Compound  Method  Result
three-coordinate oxygen vacancy neighboring tin in a 5 nm HfO2 film with a 2.6 nm SiO2 underlayer  Ours   (r2SCAN, Freysoldt)  E_B 0.379 eV; memory window 1.80 V; base-10 logarithm of the retention time t_ret in s 0.766; log₁₀ of the erasing time in s -1.37
+2%-strained NaF(001) with adsorbed N2  VASP (PBE-D3)  E_B 0.0852 eV